Calculations on Mn solute at the Σ7(0001) twist GB in hcp Ru (dopant on Ru site, 2.26 dopant atoms/nm²) with DFT (PBEsol) yield a Mn solute magnetic moment of 2.58 Bohr magnetons.
Calculations on substitutional Mn on Si sites at the (101) twin boundary in C54 TiSi2 (1.24 solute atoms per nm², with a the shortest axis and c the longest) with DFT (PBEsol) yield a Mn solute magnetic moment of 2.59 Bohr magnetons.
With DFT (PBEsol), we obtain for Mn substituting for Ni at the (101) twin boundary in MnP-type NiSi (1.98 solute atoms per nm²) (remark: a lower structure may exist; the solute's site lies off the boundary plane) a Mn solute magnetic moment of 2.72 Bohr magnetons.